First-principles data

Q: What does r2SCAN shifted to the HSE06 gap give for Na2HfSe2S (space group C2/m, #12)?
A: The n(0) is 2.45, the high-frequency dielectric constant ε∞ is 6.01, the index of refraction at 589 nm is 2.67, the long-wavelength refractive-index anisotropy is 0.160, the double refraction for 589 nm light is 0.247 and the lowest photon energy with direct absorption coefficient α_dir ≥ 1 μm⁻¹ is 2.93 eV.

Q: What does HSE06 give for Sr2GaZrS5 (space group Cmc21, #36)?
A: The maximum absolute local magnetic moment on Zr (atomic-sphere integration) is 0.35 Bohr magnetons.

Task: estimate the r2SCAN result for Sr2Al7Sn (space group P-4m2, #115).
Answer: PDOS(EF) of strontium 4d orbitals per eV per atom of Sr 0.18, PDOS(EF) of aluminum 3p orbitals per eV per atom of Al 0.19, PDOS(EF) of tin 5s orbitals per eV per atom of Sn 0.089 and PDOS(EF) of tin 5p orbitals per eV per atom of Sn 0.17

Task: estimate the r2SCAN result for Li2Sr2Ge3 (space group Cmcm, #63).
Answer: average interband ε₂ between 800 and 2500 nm 13